HSE06 run on monoclinic ZrO2 in P21/c, Mn on Zr's site, charge +1, spin 2, about C1 symmetry, nucleus: O with 1 Mn at 1.83 Å and 2 Zr at 2.13 to 2.20 Å, 1.83 Å from the atom with the most spin finished: principal ¹⁷O hyperfine value (smallest in size) = -2.65 MHz, principal ¹⁷O hyperfine value (middle in size) = 6.94 MHz, principal ¹⁷O hyperfine value (largest in size) = -13.4 MHz, core-polarization part of the isotropic ¹⁷O hyperfine coupling = 3.21 MHz